Simulation summary

| Compound | Space group | Method | Mean atomic volume [Å3/atom] |
|---|---|---|---|
| Mo4NiSiB2 | I4/mcm | r2SCAN | 12 |
| B6U | #221 | PBE | 10 |
| C16Cl6PdRb4 | #8 | r2SCAN+rVV10 | 18 |
| OsTa | #63 | PBE | 17 |